Computed values

* Ge₂SiN₄(010) (space group P2₁/m), 4.6 Å film: HSE06@PBE theoretical lowest direct band-gap energy E_dir 1.661 eV
* WMo₃S₈ (space group P6̄m2), substitutional Se on the S site (Se_S) (site 1 of 4), 1 in 24: rVV10 substitutional energy 0.7 eV
* Si₃C (space group R3̄m), substitutional P on the C site (P_C), 1 in 8: AM05 average DOS within approximately ±0.4 eV of the Fermi level 0.183 states/eV per atom
* NbSb₂ (space group C2/m): GGA-PBEsol ΔHf -0.3 eV/atom
* MnNiTi₂O₆ (space group R3), neutral Ti antisite on the Mn site (Ti_Mn), 40-atom cell: revPBE total magnetization of the cell 9 μB, max. atomic spin moment ms 4.340 μB
* Rb2S3 (space group Cmc21), (100) surface, 7.6 Å film: GGA-PBE ionization potential (IP) 4.4 eV
* AuAg (space group P-6m2), (11-20) surface, 8.7 Å film: GGA-PBE average DOS within approximately ±0.2 eV of the Fermi level 0.353 states/eV per atom
* Cd₅STe₄(112̄0) (space group R3m), 6.8 Å film: GGA-PBEsol EA 3.9 eV
* Fe₄RhCo₃ (space group P4/mmm), neutral Rh vacancy (V_Rh), 32-atom cell, from the pure elements: r²SCAN (remark: doubtful: it includes the strain energy of another functional's geometry) energy of formation 1.5 eV
* Hf₃ZrO₈ (space group P4̄2m), neutral Hf vacancy (V_Hf) (site 2 of 2), 24-atom cell: SCAN theoretical largest eigenvalue gap in the neighborhood of the Fermi level 2.584 eV, theoretical E_LUMO − E_HOMO 1.009 eV
* HfSc3Ga2Al2 (space group C2/m): GGA-PBE cell volume per atom 19 Å³ per atom
* Al₂AsSb (space group P3m1), neutral Al vacancy (V_Al) (next to 3 As and 1 Sb), 36-atom cell, from the pure elements: GGA-PBE (remark: doubtful) energy of formation 2.9 eV
* zinc-blende BN(110), 11.5 Å film: r²SCAN theoretical Eg 3.1 eV; vs experimental value: bulk BN (zincblende, F-43m): band gap 6.4 eV (300 K)
* AlB2-type VB2 (space group P6/mmm), P substituting for B, 1 in 16: GGA-PBE average DOS within approximately ±0.4 eV of the Fermi level 0.450 states/eV per atom
* Cd₃HgS₃Se (space group P3m1), neutral Se self-interstitial (Seᵢ), 32-atom cell: mBJ theoretical largest eigenvalue gap in the neighborhood of the Fermi level 1.321 eV, theoretical E_LUMO − E_HOMO 1.321 eV
* Y₂TaNbO₈ (space group C2), substitutional N on the O site (N_O) (site 2 of 4), 6.25% N: mBJ total magnetization of the cell 1 μB, max. atomic spin moment ms 0.570 μB